rev-vdW-DF2 run on decomposition HCOOH* → HCO* + OH* at 2.4 (Cp) nm⁻² precoverage on Mo(321), slab area 1.67 × 10⁻¹⁴ cm² per cell (remark: this method missed its lab check on clean surfaces' barriers; the layer has a lower arrangement that the search missed; any barrier to entering the layer is left out) finished: apparent activation barrier, referenced to the gas-phase reactant = -1.50 eV
optB88-vdW on rev-vdW-DF2 geometries run on uncoated beta-Ga2O3(010), ordered monolayer of the amine C6H7N (R-NH2 → RNH2*, R = phenyl) (remark: not checked against measurements; the uncoated surface has a lower, rebuilt form; a small difference, which magnifies errors) finished: differential reaction energy per molecule from 1.46 to 2.91 molecules/nm² (negative = favorable) = -1.8 eV, differential reaction energy per molecule from 2.91 to 4.37 molecules/nm² (negative = favorable) = -1.7 eV
PBEsol + Landauer transport run on Sn at the Σ3(112)[1-10] symmetric tilt GB in fcc Ir, Ir-site substitution, solute areal density 5.52 nm⁻² (remark: the same calculation in r2SCAN missed its lab check on pure metals' clean boundaries; may not be converged) finished: solute contribution to the specific grain boundary resistance = 0.259 fΩ m², resistance–area product (RA) = 0.822 fΩ m², R̄ = 62.4 %, G/A (Landauer) = 0.7586 ×10¹⁵ S/m²
r2SCAN+rVV10 run on P (Cmce), (001) surface, black-phosphorus-type structure, axes a < c < b, 17.9 Å slab, with a stepped cut in a cell of 3.30 × 10.68 Å, for the P atom 2.36 Å below the outermost atom finished: Bader charge = 0.00 e, closest P–P separation = 2.235 Å
LAK on r2SCAN geometries run on amorphous In-Ga-Zn oxide (In:Ga:Zn = 2:3:1), Ga atom (bonded to 4 O; 3.16 Å from the defect) at interstitial H (charge +1; as a hydroxyl; nearest metals Ga at 2.5 Å, In at 2.6 Å, Ga at 2.7 Å, In at 2.9 Å and Ga at 2.9 Å) (remark: such values missed their lab check; a learned potential made the glass) finished: ⁷¹Ga C_Q = 20.0 MHz
ωB97M-V/SMD//B3LYP-D4 run on the second transition state in the aqueous cleavage of the Si-H bond of SiH2(CH3)-H (a cluster model of hydrogen-rich SiC or SiCO) by F⁻, 3 further explicit waters, etchant at 1 mol/L, associative path; at this point: Si-H breaks and H transfer finished: Si-H WBO (bond to leaving group) = 0.25, q_IAO(central Si) = 1.16 e, IAO charge q(H) of the leaving atom = -0.27 e
rev-vdW-DF2 run on bilayer of GaSe-type Ga2SSe (Se-Ga-Ga-S from the bottom) on HfS2 in AbC BccB stacking, site letters run upward, cations lowercase and anions uppercase, layers constrained to equal in-plane lattice constants (remark: not checked against measurements; sensitive to the choice of valence shells) finished: energy relative to AbC AbbA stacking = 12.66 meV per unit cell, spacing of the atomic planes bounding the van der Waals gap = 3.168 Å
DFT (PBEsol) run on Co (Fm-3m), step along [010] on the (100) surface, unreconstructed, one layer high, from the vicinal (401) surface with terraces 6.9 Å wide, for the Co atom with 6 neighbours within 2.94 Å finished: outward relaxation perpendicular to the vicinal surface relative to the bulk-terminated position = -0.13 Å, mean bond-length relaxation (d − d_bulk)/d_bulk = -3.0 %, ε_d − E_F (occupied states only) = -2.08 eV, magnetic moment on the atom = 1.90 μ_B
r2SCAN meta-GGA run on ZnS (F-43m), in shear on (111) along [11-2], other stresses relaxed finished: strain perpendicular to the slip plane at a shear strain of 1.4% = 0.0 %, strain perpendicular to the slip plane at a shear strain of 3.5% = 0.0 %, strain perpendicular to the slip plane at a shear strain of 7% = 0.0 %, strain perpendicular to the slip plane at a shear strain of 10.5% = -0.1 %, strain perpendicular to the slip plane at a shear strain of 14% = -0.2 %, strain perpendicular to the slip plane at a shear strain of 17.5% = -0.3 %
HSE06 ΔSCF on r2SCAN geometries run on amorphous In-Ga-Zn oxide (In:Ga:Zn = 5:1:3), O atom (of a hydroxyl; neighbours Zn at 1.98 Å (which has 4 O), In at 2.23 Å (6 O); H at 0.980 Å; 0.98 Å from the defect) at interstitial H (charge -1; as a hydroxyl; nearest metals Zn at 2.4 Å, Zn at 2.5 Å, In at 2.7 Å, In at 3.0 Å and Zn at 3.1 Å) (remark: a learned potential made the glass; it may ionize in a larger cell; metals trap two of the electrons, and in HSE06 such forms are almost never as stable as charge +1; without the cell's charged background, about 0.2 eV higher per unit of positive charge) finished: core-electron binding energy shift ΔCEBE of O 1s from the O mean in the defect-free film = 0.41 eV
r2SCAN meta-GGA run on amorphous In-Zn oxide (In:Zn = 5:1), In atom (bonded to 6 O; 3.83 Å from the defect) at an O vacancy (charge 0; the missing O was bonded to 2 In and 2 Zn; nearest metals In at 1.6 Å, Zn at 1.9 Å, In at 2.2 Å, Zn at 2.7 Å and In at 3.8 Å) (remark: not checked against measurements; a learned potential made the glass; it may ionize in a larger cell; with the core hole its sign may differ) finished: initial-state In 1s core-level binding energy shift relative to the In average in the defect-free film = 0.07 eV, In 1s binding energy shift in the initial-state approximation, relative to the same atom without the defect = 0.06 eV
RPBE on rescaled r2SCAN geometries run on PdSi (Pnma), free-standing 0.93 nm diameter [001] nanowire, 28 atoms per repeat, as Pd14Si14 (remark: partly reconstructed from the ideal cut) finished: N(E_F) = 0.212 states/(eV atom)
HSE06-D3(BJ)//r2SCAN+rVV10 run on otherwise clean Si0.5Ge0.5(001)-2×1 with its in-plane lattice constant fixed to that of Si (strain −2.0%), reaction BCl2* → BCl* + Cl* (decomposition of an adsorbed fragment; the group's Cl moves to a surface Si atom that is two bonds from its site, and its B atom bonds to a surface Ge atom that is two bonds from its site) at the two atoms of one dimer (Si-BCl2 and Si-Cl), slab model with a 2.36 nm² lateral cell (remark: not checked against measurements; a state with two lone dangling bonds may have a lower, spin-polarized form; one random arrangement of the alloy) finished: reaction energy ΔE = 0.34 eV
r2SCAN+rVV10 run on low-cristobalite SiO2(101) (single-silanol coverage: 4.9 nm⁻²), band of the antisymmetric Hf-N stretch of N bonded to two C and Hf (mixed with the rock of CH3 bonded to N; bend of OH bonded to Hf and Si; one mode per cell) at the reacting site after the step B-O-H* + Hf(NMe2)4 → B-O-Hf(NMe2)3* + HNMe2 (earlier: BCl3 binds at O-H and loses Cl as HCl, then H2O replaces the grafted group's Cl with OH, releasing HCl (twice)), computational cell 1.6 nm² in area (remark: such values missed their lab check in r2SCAN+rVV10; the product may have lower forms) finished: ν̃_harm = 534 cm-1, harmonic frequency with H replaced by D = 467 cm-1
PBEsol on HSE06 geometries run on wurtzite aluminum nitride (#186), Ti-on-Al substitution (Ti_Al), charge 0, spin 1/2, about Cs symmetry, nucleus: N with 3 Al at 1.86 to 1.88 Å and 1 Ti at 2.00 Å, 2.0 Å from the atom with the most spin, mean of 2 alike finished: ¹⁴N Fermi contact hyperfine constant = -2.41 MHz, dipolar hyperfine coupling T of ¹⁴N (A∥ = A_iso + 2T) = 1.11 MHz, C_Q(¹⁴N) = -0.49 MHz, spin density integrated over the atom's Voronoi cell = 0.025 electrons
r2SCAN on r2SCAN+rVV10 geometries run on amorphous silicon oxycarbide with 9% C and no H (modelled as Si42C10O64), reaction Si-O + CH3OH → Si-OCH3 + H-O of one molecule with one Si-O bond, lowest found in a search over such bonds (remark: the same calculation in r2SCAN+rVV10 missed its lab check on reaction energies; the glass is a bond-switching model) finished: reaction energy ΔE referenced to the isolated molecule and the bare glass, negative if favorable = -1.44 eV
PBEsol on HSE06 geometries run on GeO2 on (001) germanium, Ge dangling bond (backed by three Ge) (charge 0; spin moment 1 μB; 1.5 Å into the Ge from the interface; nearest its centre are Ge at 0.0 Å, Ge at 2.4 Å and Ge at 2.4 Å) in a stack (remark: atoms' shifts narrowly missed their lab check; one small model of the interface) finished: mean defect-induced chemical shift of the germanium 2p binding energy (initial state, 2 atoms at 3.9 Å from the defect centre) = -0.01 eV, mean defect-induced chemical shift of the germanium 2p binding energy (initial state, 4 atoms at 4.1 Å from the defect centre) = 0.01 eV, initial-state O 1s binding energy shift due to the defect, for a single atom 4.3 Å from the defect centre = -0.02 eV, initial-state Ge 2p binding energy shift due to the defect, for a single atom 4.3 Å from the defect centre = -0.01 eV
HSE06 hybrid DFT run on α-aluminum oxide (#167), interstitial Ta (Ta_i), charge 0, spin 1/2, about C1 symmetry, nucleus: Ta with 6 O at 2.16 to 2.22 Å and 2 Al at 2.31 Å, part of the defect and with the most spin (remark: transition-metal guests' couplings missed their lab check; much of the isotropic part may be the PAW potential's error; the PAW potential made test molecules' isotropic parts too large; the orbital term is left out, and may be large; the isotropic part lacks core polarization; in a test radical the isotropic part was over 25% off the all-electron value) finished: isotropic part a_iso of the ¹⁸¹Ta hyperfine tensor = -289 MHz
r2SCAN meta-GGA run on W (Pm-3n), interstitial Pd (remark: not checked against measurements) finished: Pd defect formation energy (reference: elemental bulk Pd) = 7.61 eV
DFT (PBEsol) run on clean p(2×2)-reconstructed Ge(100) surface with asymmetric dimers, band of the antisymmetric C-H stretch of CH3 bonded to N (the lower in wavenumber of 2 such; 2 modes per cell) at the reacting site after the step Hf(NMe2)4 → Hf(NMe2)3* + NMe2*, computational cell 1.3 nm² in area (remark: not checked against measurements; another conformer than in r2SCAN+rVV10; the product may have lower forms) finished: infrared intensity per cell for polarization perpendicular to the surface = 22 km/mol
DD-PBE0 run on chlorine-on-oxygen substitutional defect in amorphous indium-gallium-zinc oxide (In:Ga:Zn molar ratio of 1:1:4), site mean (remark: a learned potential made the glass; not checked against measurements; the sites that gave a value needn't be typical) finished: Fermi level, counted upwards from the conduction band minimum, at which the ion takes two electrons and parts into a neutral O vacancy and a distant ion (charge +1) = -0.07 eV
PBEsol ΔSCF on r2SCAN+rVV10 geometries run on clean TiN(100), Cl atom (bonded to W, and to Ti of the surface; one of 4 alike) of intact adsorbed WCl5, surface coverage 0.86 nm⁻² (remark: its lab check passed, but had no case like this) finished: E_B(Cl 2p3/2) (E_F = 0, calibrated to one experimental line) = 199.01 eV
rev-vdW-DF2 run on the reaction Ni(iPr-amd)2* → Ni(CH3CH(CH2)NC(CH3)NCH(CH3)CH3)(iPr-amd)* + H* on Al/Ni-terminated NiAl(110) precovered with 1.8 CH3CH(CH2)CH3 per nm², 1.64 nm² cell, iPr-amd: N,N'-diisopropylacetamidinate (remark: this method missed its lab check on clean surfaces' barriers) finished: activation barrier relative to the adsorbed reactant = 1.01 eV
RPBE//rev-vdW-DF2 run on reaction Rh(EtCp)(chd)* → Rh(EtCp)* + chd* on Rh(211) precovered with 7.9 O per nm², 1.78 nm² cell, chd: 1,3-cyclohexadiene (remark: the layer rearranges into a higher form than its reference, and a lower one may exist) finished: apparent activation barrier, referenced to the gas-phase reactant = 1.72 eV
DD-PBE0 on HSE06 geometries run on HZO (HfZrO4) (#7), Si-on-Hf substitution adjacent to a Sc-on-Hf substitution (Si_Hf–Sc_Hf), polar orthorhombic phase, Hf and Zr in alternate (001) planes, charge 0, spin 1/2, about C1 symmetry, nucleus: O with 1 Sc at 2.04 Å, 1 Zr at 2.10 Å and 1 Hf at 2.17 Å, 2.93 Å from the atom with the most spin (remark: a lower, rearranged state exists) finished: isotropic hyperfine parameter a for ¹⁷O = -4.45 MHz, anisotropic part b of the ¹⁷O hyperfine interaction (A∥ = a_iso + 2b) = -3.83 MHz, electric quadrupole interaction constant eQV_zz/h of O-17 = 1.35 MHz, spin density integrated over the atom's Voronoi cell = 0.021 electrons
PBEsol on r2SCAN+rVV10 geometries run on ferroelectric Pca2_1 Hf0.5Zr0.5O2(111) film sandwiched between Ru(0001) electrodes under short-circuit conditions, 6 cation planes thick, ordered alloy, hcp Ru strained to fit the film, abrupt single-domain model, polarization counted from cubic fluorite, with Zr in place of all the outermost cations at its top interface, polarized toward the top interface (remark: not checked against measurements) finished: shift in the top-electrode electron injection barrier, referenced to the stoichiometric interface = 0.07 eV
BEEF-vdW on rev-vdW-DF2 geometries run on bare Ag(111), ordered monolayer of the phosphonic acid C6H6F9O3P (R-PO(OH)2 → RPO3H* + ½ H2, R = 1H,1H,2H,2H-perfluorohexyl), 2.78 molecules per nm², 1 per cell (remark: not checked against measurements) finished: grafting energy per molecule from the vapour onto the ungrafted surface (favourable when negative) = -1.23 eV, surface work function prior to functionalisation = 4.65 eV
PBEsol on r2SCAN+rVV10 geometries run on (La, P) co-doped rutile TiO2 with 1 La and 1 P on Ti sites in 16 formula units, lowest-energy config. found, stress = 0, SG P1, ideal rutile axes, a ≤ b (remark: not checked against measurements; the rutile cell is partly reconstructed; the rutile cell can't hold a distortion that may lower it) finished: average BEC of Ti along a = 5.59 e, mean Born effective charge Z*_bb of Ti = 5.74 e, ⟨Z*_cc⟩ of Ti = 6.56 e, average BEC of P along a = 4.03 e, mean Born effective charge Z*_bb of P = 3.76 e, ⟨Z*_cc⟩ of P = 4.83 e
ωB97X-D3(BJ) run on gas-phase abstraction reaction between Hf(N(CH3)2)4 and OH producing Hf(CH3NCH2)(N(CH3)2)3 plus H2O finished: Hirshfeld charge of Hf in the first product = 0.71 e, r_O–H (new bond in product 2) = 0.96 Å, Mayer bond order of the new O-H bond in the second product = 1.00, Hirshfeld atomic charge of O in the second reaction product = -0.33 e
rev-vdW-DF2//r2SCAN+rVV10 run on α-AlF3(01-12) at its sixfold site, reaction AlCl2* + F* + HCl(g) → AlCl3* + HF(g) at a top Al atom (originally bonded to 6 F), 1.92 nm² cell (remark: not checked against measurements; a state may be metastable) finished: reaction energy ΔE for taking up the ligand = 1.16 eV
HSE06-D3(BJ)//r2SCAN+rVV10 run on hydroxylated monoclinic ZrO2(-111), with 2.3 terminal OH, 2.3 bridging OH and 2.3 H2O per nm², reaction O-H* + Ti(OiPr)4 → O-Ti(OiPr)3* + iPrOH (first ligand exchange), 1.33 nm² cell (remark: r2SCAN+rVV10 missed its lab check on barriers; the path ends above the lowest product, and the step's own rise may be far lower) finished: overall barrier height, largest energy difference between any state and a later, higher one, counting desorption = 1.55 eV
ωB97M-V/SMD//B3LYP-D4 run on the aqueous cleavage of the Si-O bond of SiF3-OSi(OSiH3)3 (a cluster model of SiO2) by water (helped by H3PO4), 3 further explicit waters, etchant at 1 mol/L, associative path (remark: this method missed its lab check; a structure keeps a stray imaginary mode) finished: Gibbs energy ΔG at 25 °C of the third intermediate (an adduct) referenced to infinitely separated reactants = 28.6 kJ mol⁻¹